Calculated properties

Formula & Case & Functional & Remark & Calculated Eg (undoped host) [eV] \\
\hline
4H-SiC (P63mc) with Sn on 1.56% of the Si sites (7.6×10²⁰ cm⁻³) & periodic array of neutral dopants, site beside 4 C (hexagonal), at the undoped r2SCAN lattice, site symmetry 3m, no spin-orbit coupling & HSE06 on r2SCAN geometries & not checked against measurements & 3.136 \\
diamond-structure Ge (Fd-3m) in which Sb replaces 0.781% of the atoms (N_Sb = 3.4×10²⁰ cm⁻³) & periodically repeated neutral dopants, lattice constants fixed at the undoped r2SCAN values, no SOC, L-point conduction band edge & TASK on r2SCAN geometries & not checked against measurements; the band edge that is followed isn't the host's outermost in this method & 0.785 \\
β-Ga2O3 (C2/m) with F on 2.78% of the O sites (1.6×10²¹ cm⁻³) & periodic array of neutral dopants, site beside 3 Ga (1 of them tetrahedral), at the undoped r2SCAN lattice, site symmetry m, no spin-orbit coupling & HSE06 on r2SCAN geometries & not checked against measurements & 4.149 \\
2H-MoSe2:V (P63/mmc, 12.5% Mo-site substitution, [V] = 2.0×10²¹ cm⁻³) & ordered uncharged dopants in a bulk layered crystal, r2SCAN+rVV10-optimized lattice of the undoped material, spin-orbit effects ignored & HSE06 on r2SCAN+rVV10 geometries & not checked against measurements & 1.388 \\